r2SCAN shifted to the HSE06 gap gives BiHMgSr in P4/nmm, #129 a theoretical onset–gap separation (E_onset − E_gap) of 1.02 eV, a photon energy at which the direct absorption coefficient reaches 10 μm⁻¹ of 2.61 eV, a direct absorption coefficient at 589 nm of 2.1 per μm and an ideal solar cell efficiency η (thickness L = 0.5 μm, direct absorption) of 11.3 %.